First-principles data

The reaction Mo(CO)5* + H2 → Mo(CO)5(H2) (which leaves the surface) on β-Si3N4(0001) with 6.0 OH and 6.0 NH per nm², carrying the product of Mo(CO)6 → Mo(CO)5* + CO (1.50 nm² cell, gas at 10 Pa) was studied in transition-state theory on optB88-vdW//r2SCAN+rVV10 (remark: not checked against measurements; the slab has a lower form), where its log10 of the rate constant of desorption of the gaseous product in s⁻¹ (250 °C) equals 12.7.

Within HSE06 (partly with r2SCAN force constants) + T-matrix, a vacant C lattice site in 4H-CSi (4H polytype, hexagonal (h) C site, charge +2) (remark: not checked against measurements; the defect's scattering is probably a little low; a weak resonance can come from the cell's size; from a small supercell, whose images affect the defect strongly; a lower structure may have been missed; this charge state may not be the stable one) is found to have a resonant phonon-scattering frequency of 5.4 THz.